DFT results

* the gas-phase dissociation GeO(OH)⁺ → Ge(OH)⁺ + O: ωB97M-V//ωB97X-D3(BJ) (remark: not checked against measurements) ΔE_diss(0 K) 1.40 eV
* interstitial C at the Σ9 (221)[1-10] symmetric tilt grain boundary in CsCl-type NiAl, one solute atom per 0.74 nm²: GGA-PBEsol (remark: not checked against measurements) segregation energy of the most favorable segregation site, with respect to an interstitial site in bulk NiAl (negative for binding) -1.06 eV
* interstitial O2 molecule in a-InZnO with In:Zn = 1:3, void-adjacent site where it sits as triplet O2 in charge state 0, neither O bonded to a metal: HSE (remark: a learned potential made the glass; not checked against measurements, and a related check on crystals missed; one site in one model) effective correlation energy U_eff -0.07 eV
* IGZO (P2/m), hydrogen in an interstitial position next to magnesium on the zinc site, Ga and Zn ordered in rows, charge +1, C1 symmetry, local vibrational mode: the 2nd highest of 3, a bend or wag of H across its bond to O: RPBE at r2SCAN's lattice harmonic frequency 865 cm⁻¹
* complexation of aqueous [Si(OH)4] by C2H4O3 to form [Si(C2H2O3)(OH)2(H2O)] with loss of H2O, ligand, in any protonation state: glycolate: r2SCAN-D4/SMD//B3LYP-D4 with 12 explicit outer waters (remark: not checked against measurements, and ωB97M-V/SMD's mean absolute error on binding constants is 1.8 log units) logarithmic equilibrium constant log K at 25 °C -0.4
* an isolated pair of neutral Fe and Hf atoms, lowest electronic state found, head-on collision, by centre-of-mass energy: scalar-relativistic CCSD(T) (remark: not checked against measurements; lacks spin-orbit coupling, which matters here) minimum internuclear distance at a collision energy of 10 eV 1.400 Å
* non-crystalline In–Ga–Zn oxide with [In]:[Ga]:[Zn] = 5:1:3, O atom (bonded to 3 In and 1 Zn; 3.42 Å from the defect) at an O vacancy holding one H (charge -1; as H on metal; the missing O was bonded to 3 In and 1 Zn; nearest metals In at 1.7 Å, Zn at 2.1 Å, In at 2.5 Å, In at 2.6 Å and In at 3.4 Å): r²SCAN (remark: such values missed their lab check; a learned potential made the glass; it may ionize in a larger cell; metals trap two of the electrons, and in HSE06 such forms are almost never as stable as charge +1; the sign means little, as η is near 1) ¹⁷O QCC (C_Q) -1.72 MHz, asymmetry parameter of the nuclear quadrupole interaction 0.99
* O-site Cl in amorphous In-Ga mixed oxide ([In]:[Ga] = 1:5), O site, d(Ga–O) = 1.84, 1.84, 1.92 Å in the defect-free cell: DD-PBE0 (remark: a learned potential made the glass; not checked against measurements; one site in one model; includes a lasting rearrangement of the glass) charge-state transition level (1+/1-) under the CBM 0.52 eV